First-principles data

r2SCAN+rVV10 run on bare alpha-Al₂O₃ (0001), surface Al atom (bonded to 3 O, and to N of the adsorbate; 0.3 Å above the adsorbate-free surface's top heavy atom; one of 3 alike) beside intact adsorbed Hf(NEtMe)4, surface coverage 0.73 nm⁻² finished: shortest Al–O bond length = 1.71 angstrom, largest bond length d(Al–O) = 1.79 angstrom, Al(surface)-N(adsorbate) bond distance = 1.89 angstrom